1. BeBr2ClRb in Cmc2_1, No. 36: DFT-LDA (remark: doubtful: it includes the strain energy of another functional's geometry) enthalpy of mixing ΔH_mix from the Cmc21 end members RbBeCl3 and RbBeBr3 0.453 meV/atom